DFT results

| formula | space group | system | theory | calculated band gap [eV] |
|---|---|---|---|---|
| Zn2MoO4(Se0.2Te0.8O3) | P21 | random alloy | DFT-HSE06 | 4.9 |